Simulation summary

TbS2 [P4/nmm]
functional: r2SCAN+rVV10
bulk modulus B: 102 GPa

Ni2GeO4 [Fd-3m], (311) surface
functional: r2SCAN+U
surface energy per unit area: 1.84 J/m²

WLaBa2O6 [P4/mnc]
functional: DFT (r2SCAN)
average volume per atom: 16.0 Å^3/atom

Ti2HfN [C2/m]
functional: DFT (r2SCAN)
formation energy: -1.05 eV per atom

AgLaCa2F8 [P4/mmm]
functional: DFT (r2SCAN)
formation energy: -3.78 eV per atom

LaCuSe2 [P21/c]
functional: DD-RSH-CAM with spin-orbit coupling
calculated band gap: 1.83 eV

9R Li [R-3m]
functional: rev-vdW-DF2
formation energy: 0.00 eV per atom

chalcopyrite SnBeAs2 [I-42d], temperature: 300, mass of: As, mass: 118.7
functional: Boltzmann equation in r2SCAN+rVV10, with As's mass set to 118.7
average lattice thermal conductivity at 300 K (BTE, r2SCAN) with the atomic mass of one element changed: 23.58 W m⁻¹ K⁻¹
phonon thermal conductivity κ_ph in the highest-κ direction at 300 K, from the Boltzmann equation with r2SCAN and a modified mass for one element: 24.64 W m⁻¹ K⁻¹
lattice thermal conductivity along the least conductive direction at 300 K (BTE, r2SCAN, one element's atomic mass modified): 21.45 W m⁻¹ K⁻¹
ratio of maximum to minimum directional lattice thermal conductivity at 300 K from the Boltzmann transport equation with r2SCAN and an altered atomic mass for one element: 1.15
mean phonon thermal conductivity of the isotopically pure crystal at 300 K from the Boltzmann transport equation in r2SCAN, with the mass of one element altered: 24.24 W m⁻¹ K⁻¹
average frequency-normalised phonon broadening at 300 K from Boltzmann transport in r2SCAN with a modified mass for one element: 0.36 %